Q: What does DFT (r2SCAN) give for an O vacancy with added H and OH near the interface of SiO2 on Si(001) (model 2) (Si side of interface 1, d = 0.8 Å) (remark: one site in one model; this method missed its lab check)?
A: The Si-H bond length, charge state 0 is 1.464 angstrom, the harmonic ν(Si-H) at charge state 0 is 2364 cm^-1, the anharmonic Si-H stretch wavenumber, charge state 0 is 2315 cm^-1, the harmonic Si-D bond-stretching wavenumber, charge state q = 0 is 1701 cm^-1 and the anharmonic ν(Si-D), q = 0 is 1675 cm^-1.

Task: estimate the ωB97M-V/SMD//B3LYP-D4 result for the wet-etch step in which aqueous F⁻ breaks the Ge-O bond of the GeO2 cluster model Ge(OH)3-OGe(OH)3 (with 6 extra explicit water molecules and 1 M etchant, via an associative route) (remark: this method missed its lab check).
Answer: ΔE_elec of the reactant complex vs. separated reactants -88.4 kJ mol⁻¹, electronic energy of TS1 (Ge–F bond formation) relative to the isolated reactants -72.3 kJ mol⁻¹, ΔEel(separated reactants → intermediate adduct) -104.0 kJ mol⁻¹, relative electronic energy of TS2 (Ge-O scission, separated reactants as zero) -42.0 kJ mol⁻¹ and relative electronic energy of the product complex (separated reactants set to zero) -78.1 kJ mol⁻¹

Task: estimate the HISS result for a C dangling bond (backed by three C, a C on a Si site of the top layer) with added O near the interface of SiO2 on the polar faces of 4H-SiC (model 4) (1.1 Å from the SiO2/4H-SiC(0001) Si-face interface (interface 1), on the 4H-SiC side) (remark: one site in one model; the site was built around H, so may be tight; a lower structure may be missing; the passivant also bonds to other atoms; the defect moves or rebonds away from this site; not checked against measurements).
Answer: binding energy Eb referenced to an isolated O atom, positive for a bound state, with the defect charge unchanged at +1 4.11 eV and E_bind relative to an isolated O atom (Fermi energy at the 4H-SiC VBM, positive for exothermic binding) 4.11 eV

Task: estimate the harmonic transition-state theory on rev-vdW-DF2 result for the reaction Ru(C6H6)(tmm)* → Ru(C6H6)* + tmm* on Ru(0001) precovered with 7.5 NH per nm² (1.59 nm² cell, tmm: trimethylenemethane) (remark: this method missed its lab check on clean surfaces' barriers; the layer has a lower arrangement that the search missed; the barrier may be too high, as the path starts above the reactants' lowest state; may be too fast, as any rise to the separated fragments isn't counted).
Answer: log10 k_fwd (s⁻¹) at 200 °C -9.6, log10 k_fwd (s⁻¹) at 300 °C -5.9, log10 k_fwd (s⁻¹) at 400 °C -3.2 and base-10 logarithm of the reaction probability per incident gas molecule at 300 °C, if not blocked by the layer -15.0

Q: What does r²SCAN+rVV10 give for Mg-substituted wurtzite ZnS (8.33% cation-site substitution) (stress-free, single Zn44Mg4S48 special quasirandom structure, collective polarization reversal through the hexagonal-BN-like intermediate)?
A: The saddle-point volume per cation site is 39.27 Å^3, the c/a (TS) is 1.453 and the calculated energy gap (at the transition state) is 1.99 eV.

Task: estimate the DD-PBE0 on HSE06 geometries result for substitutional Na on the Al site (NaAl) in α-Al2O3 (No. 167) (charge -1, spin 1/2, about C1 symmetry, nucleus: Al with 6 O at 1.84 to 2.01 Å, 1.87 Å from the atom with the most spin) (remark: the isotropic part lacks core polarization).
Answer: isotropic ²⁷Al HFCC -17.4 MHz and b(²⁷Al) = (A∥ − A_iso)/2 1.08 MHz

Q: What does HSE06 ΔSCF on r²SCAN geometries give for a native Ga interstitial next to substitutional Mg on the Ga site (Ga_i–Mg_Ga) in beta-Ga2O3 (No. 12) (charge 0, on the Ga site with 6 O at 1.94 to 2.08 Å, atom: O with 3 Ga at 1.91 to 1.93 Å and 1 Mg at 2.23 Å, 2.2 Å from the defect) (remark: such values missed their lab check)?
A: The O 1s binding energy shift with respect to the corresponding site in the pristine bulk is -0.89 eV and the O 1s XPS chemical shift vs. the mean of all oxygen sites in the defect-free crystal is -0.79 eV.

Task: estimate the ωB97M-V//ωB97X-D3(BJ) result for the gas-phase dissociative ionization e⁻ + LaPhCl2 → LaCl2⁺ + Ph + 2 e⁻ (remark: not checked against measurements).
Answer: Eth (thermochemical, 0 K) 9.34 eV

Task: estimate the optB88-vdW//rev-vdW-DF2 result for OH on Mo(110) with 2.9 preadsorbed (CH3)3CN per nm² (supercell area of 1.75 nm²) (remark: the same calculation in rev-vdW-DF2 missed its lab check on clean surfaces).
Answer: ΔEf [H2O(g)/H2(g) reference] -1.40 eV

Q: What does DFT-PBEsol give for wurtzite Zn0.67Mg0.33O doped with Hf (4.17% of cation sites), charge-compensated by cation vacancies (4.17% of cation sites) (stress-free, single Zn28Mg16Hf2O48 special quasirandom structure, collective polarization reversal through the hexagonal-BN-like intermediate) (remark: not checked against measurements)?
A: The energy barrier to polarisation reversal, ΔEb is 23.2 meV per formula unit, the energy difference between the reversed and initial states at fixed dopant positions is -2.0 meV per formula unit and the spontaneous polarization Ps (half the switched charge along c) is 66.2 μC cm⁻².

Task: estimate the ωB97M-V/SMD//B3LYP-D4 result for the first transition state in the aqueous cleavage of the Ge-Si bond of Ge(SiH3)(OH)2-SiH3 (a cluster model of SiGe) by water (6 further explicit waters, in pure water, direct path with no adduct; at this point: Ge-O forms, Ge-Si breaks and H transfer).
Answer: Ge-Si Wiberg bond order (bond to the leaving group) 0.16, IAO atomic charge at the Ge centre 1.26 e, intrinsic atomic orbital (IAO) charge of the departing silicon -0.28 e and Ge-O Wiberg bond order (forming bond) 0.65

Task: estimate the DD-RSH-CAM result for substitutional Cr on the Mg site (CrMg) in ordered Mg0.5Zn0.5Se (No. 115) (ordered phase of the alloy) (remark: less sure for a partly filled d or f shell; this method missed its lab check).
Answer: trap level Et − Ev (+/0) 0.65 eV, trap depth Ec − Et (+/0) 3.10 eV, trap level Et − Ev (0/-) 3.34 eV and trap depth Ec − Et (0/-) 0.41 eV